Formula; Case; Method; Surface energy γ [J m⁻²]
ferroelectric barium aluminate; (10-11) slab; r2SCAN; 1.5